Simulation summary

AsSeBr (P21/m) was studied in r2SCAN+rVV10, where its electron effective mass along b equals 0.24 m_0, its electron effective mass along [10−1] equals 0.43 m_0 and its electron effective mass along a direction 2° from [101] equals 2.1 m_0. BiCoSe2 (R-3m) was studied in r2SCAN, where its PDOS(EF) of bismuth 6s orbitals per eV per atom of Bi equals 0.029, its PDOS(EF) of bismuth 6p orbitals per eV per atom of Bi equals 0.39, its PDOS(EF) of cobalt 3d orbitals per eV per atom of Co equals 0.070 and its PDOS(EF) of selenium 4p orbitals per eV per atom of Se equals 0.061. Within r2SCAN+rVV10, NiSnSe4 (C2/m) is found to have a mean atomic volume of 22 A^3/atom. Within r2SCAN, Th2Ni4ZnSi3 (P-4m2) is found to have a mean atomic volume of 16 A^3/atom. Within r2SCAN, Nb8Ga (Fmmm) is found to have a principal component of the electric field gradient at the gallium site of -1.00 ×10²¹ V/m², an asymmetry parameter η of the Ga EFG tensor of 0.95, a magnitude of CQ(Ga) of 4.15 MHz and a highest-frequency Ga NQR line of 2.37 MHz. Within r2SCAN+U+rVV10, Cs3WBr8 (Cmc21) is found to have a first-neighbor distance r(W–Br) of 2.54 Å, a nearest-neighbour Br–Br distance of 3.04 Å and a first-neighbor distance r(Cs–Br) of 3.42 Å. Within r2SCAN, SrZn2Ga5 (Immm) is found to have a magnitude of CQ(Zn) of 8.24 MHz and a highest-frequency Zn NQR line of 2.41 MHz. Mg7Ga (I4/mmm) was studied in r2SCAN, where its CIELAB lightness equals 95, its CIELAB a* equals 0.00, its b* value equals 0.00 and its CIELAB chroma C* equals 0.00.